Calculated properties

With r²SCAN+rVV10, we obtain for Ge₂SbAsF₁₀ (space group No. 1) (remark: doubtful: the cell and its end members may not have kept one structure) an energy relative to the composition-weighted average of GeSbF₅ and GeAsF₅ in their P1 forms of 4.677 meV/atom.